DFT results

The (001) surface of Sr2Rh3Sb4 (Fmmm) (19.9 Å film) was studied in HSEsol, where its density of electronic states g(E) within roughly 0.2 eV on either side of the Fermi level equals 0.400 states/eV per atom. Within mBEEF, a (110) slab of Y$_2$CuGa (#225) (7.4-Å-thick slab) is found to have a density of electronic states g(E) within roughly 0.2 eV on either side of the Fermi level of 0.657 states/eV per atom.